r2SCAN+rVV10 gives a 3-atom Zn cluster on monolayer MoTe2 (lowest form found, unreacted with the surface) (remark: this method missed its lab check) an energy gain per atom on clustering of isolated adatoms (positive if clustering is favourable) of 0.28 eV, a single-atom removal energy, referenced to an isolated adatom on the surface of 0.61 eV, a formation energy per atom with respect to bulk metal of 1.19 eV and an E_bind per atom, free-atom reference (positive = stable) of 0.49 eV.
r2SCAN+rVV10 predicts that an Zn cluster (n = 6) deposited on α-cristobalite SiO₂(101) with 4.9 Q³ (single) silanols per nm² (lowest form found, unreacted with the surface) (remark: this method missed its lab check) has an energy gain per atom on clustering of isolated adatoms (positive if clustering is favourable) of 0.34 eV, a formation energy per atom with respect to bulk metal of 1.19 eV, an E_bind per atom, free-atom reference (positive = stable) of 0.50 eV, an energy cost of dividing into two surface-bound clusters with 4 and 2 atoms of 0.52 eV and an energy cost of dividing into two surface-bound clusters with 3 and 3 atoms of 1.06 eV.